Compound & Case & Method & Remark & Highest filled level relative to the polar Pca21 phase's (aligned at the anions) [eV] & Lowest empty level relative to the polar Pca21 phase's (aligned at the anions) [eV] \\
\hline
germanium-doped tetragonal ZrO₂ (P42/nmc) at 6.25% cation substitution, dopants stacked in consecutive adjacent cation planes normal to the polar structure's b axis & fully relaxed Zr₃₀Ge₂O₆₄ supercell & HSE06 on r²SCAN+rVV10 geometries & not checked against measurements & -0.16 & 0.10 \\
non-polar orthorhombic (Pbcn) HfO2 with V on 12.5% of the cation sites and compensating vacancies on 3.12% of the cation sites & stress-free, one quasi-random Hf27V4O64 cell & HSE06 on r²SCAN+rVV10 geometries & not checked against measurements & -0.18 & 0.00 \\
gadolinium–scandium co-doped tetragonal ZrO₂ (P42/nmc), on 6.25% and 6.25% of cation sites respectively, with 3.12% of O sites vacant as compensation & fully relaxed, single Zr₂₈Gd₂Sc₂O₆₂ SQS & HSE06 on r²SCAN+rVV10 geometries & not checked against measurements; a more distorted form of the stress-free polar phase is lower; 4f levels left out & -0.16 & 0.36 \\
Si-doped t-HfO₂ (P42/nmc) with 6.25% cation substitution and 1.56% of O sites vacant, the vacancies left uncompensated & fully relaxed, single Hf₃₀Si₂O₆₃ SQS & HSE06 on r²SCAN+rVV10 geometries & not checked against measurements; the tetragonal cell is distorted, and is tetragonal only on average & -0.37 & -0.30 \\
monoclinic (P21/c) ZrO₂ with Gd on 6.25% and Ge on 3.12% of cation sites and compensating vacancies on 1.56% of O sites & fully relaxed, single Zr₂₉Gd₂GeO₆₃ SQS & HSE06 on r²SCAN+rVV10 geometries & not checked against measurements; 4f levels left out & -0.02 & -0.01 \\
monoclinic (P21/c) HfO2 with La on 6.25% of the cation sites and Nb on 6.25% of the cation sites & stress-free, one quasi-random Hf28La2Nb2O64 cell & HSE06 on r²SCAN+rVV10 geometries & not checked against measurements & 0.02 & -0.05 \\
antipolar orthorhombic (Pbca) ZrO2 with Si on 12.5% of the cation sites, with the dopants filling adjacent cation planes in turn, normal to the polar phase's a axis & fully relaxed Zr₂₈Si₄O₆₄ supercell & HSE06 on r²SCAN+rVV10 geometries & not checked against measurements & 0.08 & -0.13 \\
zirconium-substituted HfO₂ in the antipolar Pbca structure with a dopant cation fraction of 25% and plane-by-plane filling of contiguous cation planes normal to the polar cell's b axis & fully relaxed Hf₂₄Zr₈O₆₄ supercell & HSE06 on r²SCAN+rVV10 geometries & not checked against measurements & -0.12 & -0.10 \\